When MgZnInSn (space group P3m1, #156) is calculated with SOGGA, the density of states within about 0.2 eV of the Fermi level is 0.402 states/eV per atom and the mean Fermi velocity is 8.760 10⁵ m/s.
We ran WC on Sc$_2$ZrMg (space group Pmmm, #47) (remark: doubtful: the average over energy may be far from the value at the Fermi level itself, and can even change the other way) and found that its density of states within about 0.2 eV of the Fermi level is 1.534 states/eV per atom.
When Ba$_2$MgCu (space group R3m, #160) is calculated with SG4, the density of states within about 0.2 eV of the Fermi level is 0.862 states/eV per atom and the mean Fermi velocity is 3.710 10⁵ m/s.
We ran r²SCAN on FeNi2Ag (space group R-3m) and found that its density of states within about 0.2 eV of the Fermi level is 0.845 states/eV per atom, its mean Fermi velocity is 3.989 10⁵ m/s, its spin polarisation near the Fermi level is -66.82 % and its largest spin moment on one atom is 3.095 μB.